DFT results

## CuZnTe2 (P3m1), (11-20) surface, 6.2 Å film
DFT-PBEsol results
work function: 5.29 eV

## SnPt2S2Se4 (C2/m, No. 12), Pt_S[0], pure-element reservoirs, 27-atom supercell
hybrid DFT (HSE06) results
remark: doubtful: it includes the strain energy of another functional's geometry
formation energy: 1.29 eV

## ordered Hg0.4Zn0.6S (100) (Imm2, No. 44), 7.8 Å thick
BEEF-vdW results
ionization potential: 6.20 eV

## Mg5Y3 (Cmmm, No. 65), V_Mg[0] (site 2 of 3), supercell size: 32 atoms
DFT-PBEsol results
density of states within about 0.4 eV of the Fermi level: 0.900 states/eV per atom

## CaLa2Zn (Immm), (010) surface, 10.8 Å film
HSE03 results
density of states within about 0.2 eV of the Fermi level: 0.949 states/eV per atom

## Ca4AsP7 (Cm)
DFT-PBEsol results
remark: doubtful: the cell and its end members may not have kept one structure
energy of mixing from CaAs2 and CaP2 in the P21/m structure: -5.834 meV/atom

## MgHfZn (P4/nmm, No. 129)
optB88-vdW results
density of states within about 0.2 eV of the Fermi level: 0.533 states/eV per atom

## stannite-type Cu2CdSnTe4, Se_Te, substituted fraction x = 1/16
PET-OMat-S+D3(BJ) (machine-learned potential) results
substitution energy: -0.29 eV

## Ba3Fe2O5Te (P4/mmm, No. 123)
DFT (r2SCAN) results
remark: not the ground state
density of states within about 0.4 eV of the Fermi level: 0.319 states/eV per atom
spin polarisation near the Fermi level: -55.92 %
largest spin moment on one atom: 3.854 μB

## Ta3Nb4 (I4/mmm), (110) surface, 9.3 Å film
DFT-PBEsol results
density of states within about 0.2 eV of the Fermi level: 1.325 states/eV per atom

## Sc2AgGa (P4/mmm)
hybrid DFT (HSE06) results
density of states within about 0.4 eV of the Fermi level: 0.488 states/eV per atom

## IrGe4 (P3121), Y substituting for Ir, 1 in 6
HISS results
density of states within about 0.4 eV of the Fermi level: 0.209 states/eV per atom

## ordered CuSe0.5S0.5 (P2_1, No. 4)
WC results
density of states within about 0.4 eV of the Fermi level: 0.203 states/eV per atom

## Ni6In2N (Fm-3m, No. 225)
hybrid DFT (HSE06) results
remark: doubtful: it includes the strain energy of another functional's geometry
formation energy: -0.10 eV per atom

## fluorite-type nickel disilicide, In_Ni, substituted fraction x = 1/16
DFT-PBEsol results
remark: doubtful
density of states within about 0.4 eV of the Fermi level: 0.357 states/eV per atom

## Pt2Ni (001) (I4/mmm, No. 139), 11.0 Å thick
rVV10 results
remark: doubtful
magnetocrystalline anisotropy (positive for an easy axis): -0.286 meV/atom
magnetocrystalline anisotropy per area of the film (positive for an easy axis): -3.542 mJ/m²